- tetragonal Nb₂WCr [P4/mmm, no. 123]: DFT-r2SCAN formation enthalpy 0.1 eV atom⁻¹
- hexagonal LaAu₂Zn₃ [P6/mmm, no. 191]: DFT-r2SCAN formation enthalpy -0.5 eV atom⁻¹
- monoclinic NiAuF₆ [C2/c, no. 15]: r2SCAN+U formation enthalpy -1.5 eV atom⁻¹
- In5Ga5Bi [P-6m2]: DFT-r2SCAN formation enthalpy 0.1 eV atom⁻¹
- cubic VNi₄Pt [F4̄3m, no. 216]: DFT-r2SCAN formation enthalpy -0.2 eV atom⁻¹
- Cs3InBr6 [P42/m]: r2SCAN+rVV10 formation enthalpy -1.7 eV atom⁻¹
- triclinic C₁₃H₁₈N₂O₇ [P1, no. 1]: r2SCAN+rVV10 formation enthalpy -0.4 eV atom⁻¹
- tetragonal Ni₅Ir₄ [I4/mmm, no. 139]: DFT-r2SCAN formation enthalpy 0.0 eV atom⁻¹
- rhombohedral SrRu₂IrGa₄ [R3̄m, no. 166]: DFT-r2SCAN formation enthalpy -0.4 eV atom⁻¹
- trigonal Tl₃Mn₂GeCl₉ [P3̄m1, no. 164]: r2SCAN+U+rVV10 formation enthalpy -1.3 eV atom⁻¹
- tetragonal Ag₂MgInS₄ [I4̄, no. 82]: DFT-r2SCAN formation enthalpy -0.6 eV atom⁻¹
- monoclinic PbTe₅O₁₁ [C2/c, no. 15]: DFT-r2SCAN formation enthalpy -1.1 eV atom⁻¹
- tetragonal BaY₂F₈ [P4/mmm, no. 123]: DFT-r2SCAN formation enthalpy -4.3 eV atom⁻¹
- CaIrIn5 [P4/mmm]: DFT-r2SCAN formation enthalpy -0.4 eV atom⁻¹
- monoclinic CsNiPaSe₃ [P2₁/m, no. 11]: r2SCAN+rVV10 formation enthalpy -1.3 eV atom⁻¹
- monoclinic BaV₂(P₂O₇)₂ [C2/c, no. 15]: r2SCAN+U formation enthalpy -2.7 eV atom⁻¹
- hexagonal RbKS₂ [P6̄2m, no. 189]: r2SCAN+rVV10 formation enthalpy -1.1 eV atom⁻¹
- tetragonal Sr₂ScAu₃Sn₄ [P4̄m2, no. 115]: DFT-r2SCAN formation enthalpy -0.7 eV atom⁻¹
- orthorhombic SrCuGa₂Si [Imm2, no. 44]: DFT-r2SCAN formation enthalpy -0.4 eV atom⁻¹
- Nb6FeCu [I4/mmm]: DFT-r2SCAN formation enthalpy 0.1 eV atom⁻¹
- RbGe2Cl5 [Cmcm]: r2SCAN+rVV10 formation enthalpy -1.3 eV atom⁻¹
- tetragonal Cr₃RuRh₄ [I4/mmm, no. 139]: DFT-r2SCAN formation enthalpy -0.1 eV atom⁻¹
- orthorhombic RbMgAlF₆ [Imma, no. 74]: DFT-r2SCAN formation enthalpy -3.7 eV atom⁻¹
- HfTa5Mn4 [P4/mmm]: DFT-r2SCAN formation enthalpy -0.1 eV atom⁻¹